Calculations on a Ge atom (bonded to 2 H, and to 3 Cu of the surface) of intact adsorbed GeH2 on Cu(111) (clean surface) (areal coverage of 1.14 per square nanometer) with r2SCAN+rVV10 (remark: at best metastable, as a reacted form is lower) yield a bond distance R(Ge–H) of 1.73 angstrom, a shortest adsorbate–surface Ge–Cu distance of 2.41 angstrom, a d$_{max}$(Ge–Cu) to the surface of 2.55 angstrom and a z coordinate relative to the highest non-hydrogen atom of the slab without adsorbate of 2.0 angstrom.